Calculated properties

Compound  Functional  Remark  log10 of the forward reaction rate per site in s⁻¹ at unit coverages and 200 °C  log10 of the forward reaction rate per site in s⁻¹ at unit coverages and 300 °C  log10 of the forward reaction rate per site in s⁻¹ at unit coverages and 400 °C  log10 of the site-normalized backward rate constant in s⁻¹ at unit coverages, 300 °C
the reaction AlBr* + H* → Al* + HBr* on W(110)  harmonic transition-state theory on r²SCAN+rVV10//rev-vdW-DF2  the same calculation in rev-vdW-DF2 missed its lab check on barriers; probably too high; no saddle, and the path may rise further  -12.1  -7.4  -4.1  12.8